4H-SiC (0001) surface with the remaining sites H-covered, reaction H(g) + SiH3* → SiH2* + H2(g) (abstraction by a radical) at a surface Si atom, a neighbouring Si bears H, 0.98 nm² cell by r²SCAN+rVV10 -> zero-point correction to the adsorption energy before reaction 0.00 eV, zero-point correction to the reaction energy (from the separated reactants to the separated products) 0.01 eV
unpassivated TiN(100) surface, reaction SiMe3(NHSiMe3) → SiMe3* + NHSiMe3* (dissociative adsorption), 1.16 nm² cell by r²SCAN+rVV10 (remark: its electronic state is in doubt) -> zero-point correction to the adsorption energy before reaction 0.00 eV, zero-point correction to the reaction energy (from the separated reactants to the product) -0.02 eV
hydroxylated α-Al2O3(0001), with 5.1 terminal OH and 5.1 bridging OH per nm², reaction O-H* + ZrCp(NMe2)3 → O-Zr(C5H5)(NMe2)2* + HNMe2 (first ligand exchange), 1.37 nm² cell by r²SCAN+rVV10 -> zero-point correction to the adsorption energy before reaction 0.05 eV
hydroxylated monoclinic HfO2(001) surface bearing 7.6 bridging OH per nm², reaction O-H* + Zr(NMe2)4 → O-Zr(NMe2)3* + HNMe2 (first ligand exchange), 1.06 nm² cell by r²SCAN+rVV10 (remark: crowded by its periodic images) -> zero-point correction to the adsorption energy before reaction 0.01 eV